Simulation summary

GaAlPAs (Pmm2), -2% biaxial strain in the (001) plane; PET-MAD-S 1.6 (machine-learned potential); energy relative to the unstrained cell 6.517 meV/atom; mean in-plane stress, positive in tension -2.455 GPa
Ba4Zr3S10 (I4/mmm), +1.5% uniaxial strain along [110]; r2SCAN; energy relative to the unstrained cell 1.600 meV/atom; uniaxial stress, positive in tension 1.287 GPa
TiSHCl (No. 160), +0.8% biaxial strain in the (0001) plane; CHGNet 0.3.0+D3(BJ) (machine-learned potential); energy relative to the unstrained cell 0.760 meV/atom; mean in-plane stress, positive in tension 0.991 GPa
Lu2Cr2C3 (No. 12), +1.6% biaxial strain in the (100) plane; PET-MAD-S 1.6 (machine-learned potential); energy relative to the unstrained cell 3.232 meV/atom; mean in-plane stress, positive in tension 2.372 GPa
Zr3IrCoNiAl3 (No. 174), +2.4% biaxial strain in the (0001) plane; PBEsol (remark: doubtful); energy relative to the unstrained cell 8.425 meV/atom
beta-WB (Cmcm), +1.6% uniaxial strain along [010]; PET-OMat-S (machine-learned potential); energy relative to the unstrained cell 2.419 meV/atom; uniaxial stress, positive in tension 4.521 GPa
V2CO (No. 194), +2.4% shear strain between [0001] and [1-100]; MACE-MPA-0 (machine-learned potential); energy relative to the unstrained cell 0.051 meV/atom; shear stress 0.095 GPa
Sr6Pt2Au (No. 162), +2.4% biaxial strain in the (0001) plane; PET-MAD-S 1.6 (machine-learned potential); energy relative to the unstrained cell 6.101 meV/atom; mean in-plane stress, positive in tension 1.030 GPa
Ag2Mo2O7 (No. 2), +2% biaxial strain in the (100) plane; PET-MAD-S 1.6 (machine-learned potential); energy relative to the unstrained cell 2.325 meV/atom; mean in-plane stress, positive in tension 1.381 GPa
Ti4Mo3 (Cm), +2% biaxial strain in the (010) plane; EAM (force field); energy relative to the unstrained cell 8.334 meV/atom; mean in-plane stress, positive in tension 3.902 GPa
TiRh (P4/mmm), -1.5% uniaxial strain along [001]; PET-MAD-S 1.6 (machine-learned potential); energy relative to the unstrained cell 0.591 meV/atom; uniaxial stress, positive in tension -0.805 GPa
Sr8SnPbO12 (No. 148), -1% uniaxial strain along [11-20]; PET-MAD-S 1.6+D3(BJ) (machine-learned potential); energy relative to the unstrained cell 0.502 meV/atom; uniaxial stress, positive in tension -1.057 GPa
Bi8Te3 (No. 166), -1.5% biaxial strain in the (0001) plane; mBEEF; energy relative to the unstrained cell 3.623 meV/atom; mean in-plane stress, positive in tension -1.118 GPa
SiSe2 (No. 164), -1% uniaxial strain along [11-20]; rev-vdW-DF2; energy relative to the unstrained cell 1.052 meV/atom; uniaxial stress, positive in tension -1.508 GPa
Ga2AlAs3 (No. 36), -0.5% uniaxial strain along [100]; GFN1-xTB (tight binding); energy relative to the unstrained cell 0.147 meV/atom; uniaxial stress, positive in tension -0.410 GPa
Nb4MoSi3C8 (P3m1), +1.6% biaxial strain in the (0001) plane, other dimensions held; PET-OMAD-S (machine-learned potential); energy relative to the unstrained cell 8.239 meV/atom; mean in-plane stress, positive in tension 6.428 GPa
fcc Ru, +1% biaxial strain in the (111) plane; GFN1-xTB (tight binding); energy relative to the unstrained cell 5.097 meV/atom; mean in-plane stress, positive in tension 4.888 GPa
ordered GaSe0.5S0.5 (No. 8), -2% uniaxial strain along [100]; PET-OMat-S+D3(BJ) (machine-learned potential) (remark: doubtful: it relaxed to a cell whose proportions differ from the given one's by over 8%); energy relative to the unstrained cell 1.738 meV/atom; uniaxial stress, positive in tension -1.168 GPa
LaRhPdSbAs (P4/nmm), -4.5% biaxial strain in the (001) plane, other dimensions held; PET-OMat-S (machine-learned potential); energy relative to the unstrained cell 69.95 meV/atom; mean in-plane stress, positive in tension -13.23 GPa
Ti2VPtN (No. 123), -1.5% biaxial strain in the (110) plane; PET-OMAD-S (machine-learned potential); energy relative to the unstrained cell 7.306 meV/atom; mean in-plane stress, positive in tension -6.282 GPa
Nb2V3Mo (No. 166), -2% biaxial strain in the (0001) plane; PET-OMAD-S (machine-learned potential); energy relative to the unstrained cell 7.056 meV/atom; mean in-plane stress, positive in tension -3.750 GPa
Y3ZrRh4 (No. 123), -1% biaxial strain in the (001) plane; r2SCAN (remark: doubtful); energy relative to the unstrained cell 3.104 meV/atom
delafossite LaCuO2 (No. 166), +1.6% biaxial strain in the (10-10) plane; r2SCAN; energy relative to the unstrained cell 5.411 meV/atom; mean in-plane stress, positive in tension 2.946 GPa
Mn4Ni5 (No. 139), +3% biaxial strain in the (001) plane, other dimensions held; r2SCAN (remark: not the ground state; doubtful); energy relative to the unstrained cell 18.30 meV/atom; mean in-plane stress, positive in tension 7.665 GPa
β-InSe, +2% biaxial strain in the (0001) plane, other dimensions held; rev-vdW-DF2; energy relative to the unstrained cell 5.509 meV/atom; mean in-plane stress, positive in tension 1.403 GPa
KNp2Te6 (No. 71), +3% biaxial strain in the (001) plane; MACE-MPA-0 (machine-learned potential); energy relative to the unstrained cell 10.94 meV/atom; mean in-plane stress, positive in tension 1.541 GPa
RhIn3 (No. 136), +2.25% biaxial strain in the (110) plane; PET-OMat-S (machine-learned potential); energy relative to the unstrained cell 8.283 meV/atom; mean in-plane stress, positive in tension 2.484 GPa
Al4N2AsSb (No. 25), -1% biaxial strain in the (100) plane; r2SCAN (remark: doubtful: the k-mesh, or the interpolation on it, may be too coarse); energy relative to the unstrained cell 2.357 meV/atom; mean in-plane stress, positive in tension -2.257 GPa
Hg5STe4 (Imm2), +3% biaxial strain in the (010) plane; r2SCAN; energy relative to the unstrained cell 12.44 meV/atom; mean in-plane stress, positive in tension 1.961 GPa
C18H8N4O2 (No. 12), +2% uniaxial strain along [100], other dimensions held; rVV10; energy relative to the unstrained cell 0.378 meV/atom; uniaxial stress, positive in tension 0.603 GPa
Ti2W2Co2NiPt (No. 65), +1% biaxial strain in the (001) plane; SevenNet-0 (machine-learned potential); energy relative to the unstrained cell 2.468 meV/atom; mean in-plane stress, positive in tension 2.756 GPa
K2LiScBr6 (I4/m), +1.5% biaxial strain in the (001) plane, other dimensions held; r2SCAN; energy relative to the unstrained cell 1.742 meV/atom; mean in-plane stress, positive in tension 0.640 GPa